DFT results

1. Ge1 La4 Ru4 Si3 [I4mm, No. 107]: r²SCAN minimum optical phonon frequency ω_min at the Γ point (imaginary modes negative) 84.93 cm⁻¹